First-principles data

Crystal, Symmetry, System, Method, Remark, Computed Eg [eV]
Pd₃Au₄Cu, C2/m, "(010) facet, 8.0 Å thick layer", DFT-HSE06, -, 0.00
Pd3NiSe8, C2/m, "sheet, 2 layers", DFT-r2SCAN, -, 0.00
Tl₂RuCl₂Br₄, C2/m, "(001) facet, 11.6 Å thick layer", DFT-PBEsol, -, 0.00
Hf₄ZrSe₁₀, C2/m, "2D slab, thickness 1 layer", r2SCAN+D3(BJ), -, 0.95
Ag₂HgSiS₄, I4̄2m, -, evGW0@r2SCAN, -, 1.64
SrRhGa, P4/nmm, -, HISS, -, 0.00
Ti₃FeRh₂, P4/mmm, "(110) facet, 4.1 Å thick layer", DFT-PBEsol, -, 0.00
LiTlSe₂, I4̄2d, "(110) facet, 6.3 Å thick layer", DFT-HSE06, -, 2.14
Ag2HgSiSe4, I-42m, -, DFT-HSE06, -, 0.89
Cu₂ZnSnSeTe₃, Cm, "(010) facet, 4.2 Å thick layer", DFT (LDA), -, 0.73
Cu2GeSe2Te, Imm2, "(100) surface, 8.1 Å film", DFT-HSE06, -, 0.62
GaB₃N₃P, P3m1, "(112̄0) facet, 5.8 Å thick layer", HSE12s, -, 1.82
AgCo₂NiF₈, Cmmm, "(010) facet, 10.2 Å thick layer", PBEsol+DMFT, not the ground state, 0.00
TaRh₂Zn, I4/mmm, -, DFT-HSE06, -, 0.00
LaCoB₂, Cc, -, DFT-PBEsol, -, 0.00
Mg₂Ga₂Al₃, C2/m, "(100) facet, 4.7 Å thick layer", DFT-HSE06, -, 0.00